formula  symmetry  case  theory  result  measured
Ca₂MnAs₂  Ibam  transition: Néel  r²SCAN fit to orders  θCW (fit to energies of magnetic configurations) -1186 K  -
LiNiF3  P1  transition: Curie  r²SCAN+rVV10 fit to orders  θCW (fit to energies of magnetic configurations) -43 K  -
TlNiCl₃  P6₃/mmc  -  r²SCAN+U+rVV10 fit to orders  θCW (fit to energies of magnetic configurations) -43 K  -
Fe₂O(PO₄)  C2/c  transition: Néel  r²SCAN+U fit to orders  θCW (fit to energies of magnetic configurations) 122 K  -
CsNiBr₃  Pm-3m  transition: Néel  r²SCAN+rVV10 fit to orders  θCW (fit to energies of magnetic configurations) -1037 K; spin-wave bandwidth (total-energy mapping method) 204 meV; spin-wave velocity vsw from exchange constants fitted to different magnetic orders 91.1 km/s  CsNiBr3 (P63/mmc): Curie-Weiss temperature = -95 K
VCl₂  Pnn2  transition: Néel  r²SCAN+U+rVV10 fit to orders  θCW (fit to energies of magnetic configurations) -447 K; spin-wave bandwidth (total-energy mapping method) 114 meV; spin-wave velocity vsw from exchange constants fitted to different magnetic orders 17.8 km/s  VCl2 (CdI2 type, P-3m1): Curie-Weiss temperature = -437 K (magnetic susceptibility)
K8Ni2Mo3O16  C2  transition: Curie  r²SCAN+U fit to orders  θCW (fit to energies of magnetic configurations) 15 K  -
Li₂Fe₅S₈  P1  transition: Curie  r²SCAN fit to orders  θCW (fit to energies of magnetic configurations) -2351 K  -
gamma-MnO(OH)  P2₁/c  transition: Néel  r²SCAN+U+rVV10 fit to orders  θCW (fit to energies of magnetic configurations) -160 K  -
Mn₂O(CN₂)  C2  transition: Néel  r²SCAN fit to orders  θCW (fit to energies of magnetic configurations) -871 K; spin-wave bandwidth (total-energy mapping method) 68 meV; spin-wave velocity vsw from exchange constants fitted to different magnetic orders 38.5 km/s  -
La2ZnNiO5  Ima2  transition: Néel  r²SCAN+U fit to orders  θCW (fit to energies of magnetic configurations) -470 K; spin-wave bandwidth (total-energy mapping method) 106 meV; spin-wave velocity vsw from exchange constants fitted to different magnetic orders 45.1 km/s  -
VO  P6₃/mmc  transition: Néel  r²SCAN fit to orders  θCW (fit to energies of magnetic configurations) -2364 K  -
beta-MnO₂  P4₂/mnm  transition: Néel  r²SCAN+U+rVV10 fit to orders  θCW (fit to energies of magnetic configurations) -189 K  Curie-Weiss temperature = -783 K (β (rutile), single crystal, Curie-Weiss fit above the Néel temperature, magnetic susceptibility)
Tl₃OsO₅  Pmma  transition: Néel  r²SCAN fit to orders  θCW (fit to energies of magnetic configurations) -47 K; spin-wave bandwidth (total-energy mapping method) 52 meV  -
ordered Cs₀.₅K₀.₅FeO₂  I-4  transition: Curie  r²SCAN fit to orders  θCW (fit to energies of magnetic configurations) -2061 K; spin-wave bandwidth (total-energy mapping method) 192 meV  -
CoRh2Se4  Fd-3m  transition: Néel  r²SCAN fit to orders  θCW (fit to energies of magnetic configurations) -576 K; spin-wave bandwidth (total-energy mapping method) 77 meV; spin-wave velocity vsw from exchange constants fitted to different magnetic orders 41.5 km/s  -